When an O atom (bonded to 2 Ga and 1 Zn; 3.56 Å from the defect) at an O vacancy (charge +2; the missing O was bonded to 2 Ga and 1 Zn; nearest metals Ga at 1.9 Å, Zn at 2.3 Å, Ga at 2.6 Å, Zn at 3.2 Å and Zn at 3.2 Å) in amorphous In-Ga-Zn-O (In:Ga:Zn = 1:2:1) is calculated with r²SCAN (remark: such values missed their lab check; a learned potential made the glass), the NQCC C_Q for ¹⁷O is 5.29 MHz and the asymmetry parameter of the nuclear quadrupole interaction is 0.06.
We ran HSE06 on r²SCAN geometries on an O atom (bonded to 2 Ga and 1 Zn; 2.49 Å from the defect) at interstitial H (charge -1; as H on metal; nearest metals Ga at 1.6 Å, Zn at 2.1 Å, Zn at 2.8 Å, Ga at 2.9 Å and Zn at 3.5 Å) in amorphous gallium zinc oxide with an atomic Ga:Zn ratio of 2:1 (remark: such values missed their lab check; a learned potential made the glass; usually not the lowest form at this charge; includes a lasting rearrangement of the glass) and found that its NQCC C_Q for ¹⁷O is 5.25 MHz.
We ran HSE06 on r²SCAN geometries on an O atom (bonded to 4 In at 2.15 to 2.36 Å) in amorphous indium gallium oxide with an atomic In:Ga ratio of 2:1 (quenched structure 4, no defects) (remark: such values missed their lab check; a learned potential made the glass) and found that its NQCC C_Q for ¹⁷O is 2.74 MHz.
We ran r²SCAN on an O atom (bonded to 2 Ga and 2 Zn at 1.88 to 2.11 Å) in amorphous In-Ga-Zn-O (In:Ga:Zn = 1:3:6) (quenched structure 8, no defects) (remark: such values missed their lab check; a learned potential made the glass) and found that its NQCC C_Q for ¹⁷O is 1.46 MHz and its asymmetry parameter of the nuclear quadrupole interaction is 0.49.
We ran HSE06 on r²SCAN geometries on an O atom (bonded to 3 In and 1 Zn at 1.99 to 2.34 Å) in amorphous indium zinc oxide with an atomic In:Zn ratio of 1:1 (quenched structure 5, no defects) (remark: such values missed their lab check; a learned potential made the glass) and found that its NQCC C_Q for ¹⁷O is -2.59 MHz.
When an O atom (bonded to 3 In and 1 Ga at 1.82 to 2.39 Å) in amorphous In-Ga-Zn-O (In:Ga:Zn = 3:1:1) (quenched structure 8, no defects) is calculated with HSE06 on r²SCAN geometries (remark: such values missed their lab check; a learned potential made the glass), the NQCC C_Q for ¹⁷O is -2.44 MHz.
When an O atom (bonded to 2 In and 2 Zn at 1.97 to 2.23 Å) in amorphous In-Ga-Zn-O (In:Ga:Zn = 2:1:3) (quenched structure 5, no defects) is calculated with r²SCAN (remark: such values missed their lab check; a learned potential made the glass; the sign means little, as η is near 1), the NQCC C_Q for ¹⁷O is -1.08 MHz and the asymmetry parameter of the nuclear quadrupole interaction is 1.
When an O atom (bonded to 4 Zn at 1.90 to 2.04 Å) in amorphous gallium zinc oxide with an atomic Ga:Zn ratio of 1:2 (quenched structure 4, no defects) is calculated with HSE06 on r²SCAN geometries (remark: such values missed their lab check; a learned potential made the glass), the NQCC C_Q for ¹⁷O is 1.99 MHz.
We ran r²SCAN on an O atom (bonded to 3 In and 1 Zn; 3.95 Å from the defect) at an O vacancy holding two H (charge +2; as one H on metal and a hydroxyl; the missing O was bonded to 4 In; nearest metals In at 2.1 Å, In at 2.3 Å, In at 2.3 Å, In at 2.7 Å and Zn at 3.7 Å) in amorphous In-Zn oxide (In:Zn = 2:1) (remark: such values missed their lab check; a learned potential made the glass) and found that its NQCC C_Q for ¹⁷O is 3.13 MHz and its asymmetry parameter of the nuclear quadrupole interaction is 0.81.
We ran LAK on r²SCAN geometries on an O atom (bonded to 2 In and 1 Ga; 3.11 Å from the defect) at an O vacancy (charge 0; the missing O was bonded to 3 In and 1 Ga; nearest metals Ga at 1.6 Å, In at 2.0 Å, In at 2.3 Å, In at 2.7 Å and Ga at 3.4 Å) in amorphous indium gallium oxide with an atomic In:Ga ratio of 3:1 (remark: such values missed their lab check; a learned potential made the glass; it may ionize in a larger cell) and found that its NQCC C_Q for ¹⁷O is 3.65 MHz.
We ran LAK on r²SCAN geometries on an O atom (bonded to 3 In and 1 Ga; 3.12 Å from the defect) at an O vacancy (charge +2; the missing O was bonded to 3 In; nearest metals In at 2.3 Å, In at 2.5 Å, In at 2.8 Å, In at 3.0 Å and In at 3.1 Å) in amorphous In-Ga-Zn-O (In:Ga:Zn = 4:1:1) (remark: such values missed their lab check; a learned potential made the glass) and found that its NQCC C_Q for ¹⁷O is -2.03 MHz.
When an O atom (bonded to 3 Ga; 3.10 Å from the defect) at an O vacancy holding two H (charge +2; as one H on metal and a hydroxyl; the missing O was bonded to 3 Ga; nearest metals Ga at 1.6 Å, Ga at 2.6 Å, Ga at 3.0 Å, Ga at 3.3 Å and Ga at 3.3 Å) in amorphous gallium zinc oxide with an atomic Ga:Zn ratio of 5:1 is calculated with r²SCAN (remark: such values missed their lab check; a learned potential made the glass), the NQCC C_Q for ¹⁷O is 5.97 MHz and the asymmetry parameter of the nuclear quadrupole interaction is 0.22.
When an O atom (bonded to 2 In and 1 Zn at 2.07 to 2.15 Å) in amorphous In-Ga-Zn-O (In:Ga:Zn = 5:1:3) (quenched structure 5, no defects) is calculated with r²SCAN (remark: such values missed their lab check; a learned potential made the glass), the NQCC C_Q for ¹⁷O is 3.39 MHz and the asymmetry parameter of the nuclear quadrupole interaction is 0.58.
We ran r²SCAN on an O atom (bonded to 2 Ga and 1 Zn; 2.04 Å from the defect) at interstitial H (charge +1; as a hydroxyl; nearest metals Ga at 2.3 Å, Ga at 2.4 Å, Zn at 2.5 Å, Zn at 2.9 Å and Ga at 3.1 Å) in amorphous In-Ga-Zn oxide (In:Ga:Zn = 1:3:2) (remark: such values missed their lab check; a learned potential made the glass; includes a lasting rearrangement of the glass) and found that its NQCC C_Q for ¹⁷O is 4.70 MHz and its asymmetry parameter of the nuclear quadrupole interaction is 0.42.
When an O atom (bonded to 1 In and 2 Ga; 2.68 Å from the defect) at an O vacancy holding one H (charge -1; as H on metal; the missing O was bonded to 3 In and 1 Zn; nearest metals In at 1.8 Å, In at 2.1 Å, Zn at 2.2 Å, In at 2.3 Å and Ga at 3.2 Å) in amorphous In-Ga-Zn-O (In:Ga:Zn = 2:1:1) is calculated with LAK on r²SCAN geometries (remark: such values missed their lab check; a learned potential made the glass; it may ionize in a larger cell; metals trap two of the electrons, and in HSE06 such forms are almost never as stable as charge +1), the NQCC C_Q for ¹⁷O is 5.22 MHz.
We ran r²SCAN on an O atom (of a hydroxyl; neighbours Zn at 1.92 Å (which has 3 O), Zn at 1.96 Å (4 O), Zn at 2.38 Å (6 O); H at 0.977 Å; 0.98 Å from the defect) at interstitial H (charge -1; as a hydroxyl; nearest metals Zn at 2.4 Å, Zn at 2.5 Å, Ga at 2.6 Å, Ga at 2.7 Å and Zn at 2.7 Å) in amorphous gallium zinc oxide with an atomic Ga:Zn ratio of 1:1 (remark: such values missed their lab check; a learned potential made the glass; metals trap two of the electrons; includes a lasting rearrangement of the glass) and found that its NQCC C_Q for ¹⁷O is -5.07 MHz and its asymmetry parameter of the nuclear quadrupole interaction is 0.43.